Simulation summary

Task: estimate the PET-OMat-S (machine-learned potential) result for InNiF6 [R-3] (+3% [0001] uniaxial strain, lateral dimensions fixed).
Answer: minimum optical phonon frequency ω_min at the Γ point (imaginary modes negative) 114.8 cm-1

Task: estimate the PET-OMat-S (machine-learned potential) result for GaSb6P2As5 [R3m].
Answer: C11 57.16 GPa, C12 73.14 GPa, C13 8.52 GPa, C33 29.14 GPa and C44 13.85 GPa